Simulation summary

According to r2SCAN+rVV10, a Br atom (bonded to Br) of intact adsorbed Br2 on O-covered Ir(111) (0.25 ML, fcc sites, 2×2) (adsorption density 0.98 nm⁻²) (remark: at best metastable, as a reacted form is lower) has an internuclear distance of the bromine-bromine bond of 2.49 Å and a height h above the top non-H atom of the adsorbate-free slab of 2.8 Å.